DFT results

tetragonal tin monoxide (001) with a cubic zinc sulfide (100) overlayer by r²SCAN+rVV10 with HSE06 band edges => valence offset (film less substrate) -0.914 eV, conduction offset (film less substrate) 2.25 eV
cubic zinc sulfide (110) with an orthorhombic yttrium orthoaluminate (001) overlayer by r²SCAN+rVV10 with HSE06 band edges => valence offset (film less substrate) -1.98 eV, conduction offset (film less substrate) 1.97 eV
cubic SiGe (110) with a C-type gadolinium oxide (110) overlayer by r²SCAN+rVV10 with HSE06 band edges (remark: 4f levels left out) => valence offset (film less substrate) -3.89 eV, conduction offset (film less substrate) 0.489 eV
C2/m Ga2O3(100) on F-43m AlAs(110) by r²SCAN+rVV10 with HSE06 band edges => valence offset (film less substrate) -3.03 eV, conduction offset (film less substrate) -0.845 eV
F-43m SiGe(110) on F-43m CdTe(110) by r²SCAN+rVV10 with HSE06 band edges => valence offset (film less substrate) 1.25 eV, conduction offset (film less substrate) 0.968 eV
cubic hafnium oxide (111) with a hexagonal molybdenum disulfide (0001) overlayer by r²SCAN+rVV10 with HSE06 band edges => valence offset (film less substrate) 2.23 eV, conduction offset (film less substrate) -1.76 eV; vs experimental value: the interface of HfO2 with MoS2: conduction band offset = 1.52 eV (HfO2's edge is the higher, monolayer MoS2)
silicon carbide (110) [F-43m] with a tetragonal tin dioxide (110) overlayer by r²SCAN+rVV10 with HSE06 band edges => valence offset (film less substrate) -1.79 eV, conduction offset (film less substrate) -1.16 eV
cubic indium phosphide (110) with an orthorhombic strontium stannate (001) overlayer by r²SCAN+rVV10 with HSE06 band edges => valence offset (film less substrate) -2.49 eV, conduction offset (film less substrate) -0.293 eV
monoclinic gallium oxide (100) with an orthorhombic Pb2OClF (111) overlayer by r²SCAN+rVV10 with HSE06 band edges => valence offset (film less substrate) 1.26 eV, conduction offset (film less substrate) 0.433 eV
tetragonal lead titanate (100) with a rhombohedral Bi2Te2Se (0001) overlayer by r²SCAN+rVV10 with HSE06 band edges => valence offset (film less substrate) 0.285 eV, conduction offset (film less substrate) -2.28 eV
cubic antiperovskite potassium auride oxide (110) with an orthorhombic ruthenium diarsenide (010) overlayer by r²SCAN+rVV10 with HSE06 band edges => valence offset (film less substrate) -0.429 eV, conduction offset (film less substrate) -0.838 eV
chalcopyrite CuBS2 (101) with a thortveitite-type lutetium pyrosilicate (110) overlayer by r²SCAN+rVV10 with HSE06 band edges => valence offset (film less substrate) -3.18 eV, conduction offset (film less substrate) 0.810 eV